1. TiN(001)–amorphous HfO2–TiN(001) junction with O added at an areal density of 5.2 nm⁻², Ti atom (bonded to 5 N at 2.04 to 2.13 Å and 1 O at 2.20 Å; bonded to the added O; 2.2 Å into the electrode from the electrode's outer plane) at interstitial O (2.3 Å into the electrode from the electrode's outer plane) in a stack: LAK ΔSCF on r²SCAN geometries (remark: atoms' shifts narrowly missed their lab check; one small model of the interface; the stack has a lower, rebuilt form; includes a wider rearrangement of the stack) core-level Ti 2p binding-energy shift (relative to the same atom without the defect) 0.08 eV